Crystal	Space group	System	Functional	Remark	Result	observed
SnO2	Ibam, orthorhombic	at 6 GPa	LDA	without LO-TO splitting	top optical phonon 679 cm-1	SnO2 (rutile, P42/mnm) at ambient pressure: highest zone-centre phonon = 782 cm⁻¹ (single crystal, B2g)
Cr4TaTi	F-43m, cubic	-	MACE-MPA-0 (machine-learned potential)	without LO-TO splitting	top optical phonon 305 cm-1	-
MgLiRbSe2	I-4m2, tetragonal	-	TASK	-	hole mass (harmonic mean over directions) 1.236 m_e	-
BiTl2YSe2S2	P2/m, monoclinic	-	GGA-PBEsol	-	volume 27 Å³/atom	-
ZnAu2LaGe2	P-3m1, trigonal	-	SevenNet-0 (machine-learned potential)	doubtful: it relaxed to a cell whose proportions differ from the given one's by over 8%	elastic constant C11 91.42 GPa; elastic constant C12 74.29 GPa; elastic constant C13 67.87 GPa; elastic constant C33 95.31 GPa; elastic constant C44 -42.12 GPa	-
AlMoN2	I4_1/amd, tetragonal	-	GGA-PBEsol	-	energy of formation -0.7 eV/atom	-
Tl2CsI3	P-3m1, trigonal	-	GGA-PBEsol	-	bulk modulus 15 GPa	-
GaNaGeSe2S2	C2, monoclinic	-	PET-OMAD-S (machine-learned potential)	-	shear modulus (Hill average) 10.47 GPa; Young's modulus (Hill average) 27.27 GPa; highest zone-centre vibration of the computed cell 377.4 cm⁻¹; energy of mixing from NaGaGeS4 and NaGaGeSe4 in the I-4 structure -2.665 meV/atom; Poisson's ratio (Hill average) 0.302; longitudinal speed of sound in a polycrystal 3.204 km/s	-
Zr3C2N	P-3m1, trigonal	-	r2SCAN+SOC	-	calculated band gap 0.0 eV	-
CGe2Si2	Imm2, orthorhombic	-	HSE	-	volume 17 Å³/atom	-
Al2NiCo	P4/mmm, tetragonal	cell parameters taken from CoNiZn2	OFR2	-	density of states within about 0.2 eV of the Fermi level 0.325 states/eV per atom; mean Fermi velocity 6.172 10⁵ m/s; spin polarisation near the Fermi level 19.95 %; largest spin moment on one atom 0.767 μB	-
PdV	Pmma, orthorhombic	under uniaxial strain of +0.75% in the [100] direction	HSE	-	density of states within about 0.2 eV of the Fermi level 0.918 states/eV per atom; mean Fermi velocity 3.697 10⁵ m/s; energy relative to the unstrained cell 0.710 meV/atom; uniaxial stress, positive in tension 1.440 GPa	-